Task: estimate the DFT-r2SCAN result for Ti₆ZnAl intermetallic [P6̄m2, no. 187].
Answer: heat of formation -0.20 eV atom⁻¹